DFT results

## Ca2InSn2 (P4/mbm)
DFT (r2SCAN) results
remark: metallic, and in good metals electrons carry most of the heat
ratio of bulk modulus to shear modulus: 1.89
vl: 3.80 km/s
shear-wave speed cs: 2.12 km/s
average sound speed v_avg: 2.36 km/s
Debye temperature θD: 229 K
minimum lattice thermal conductivity: 0.48 W/(m·K)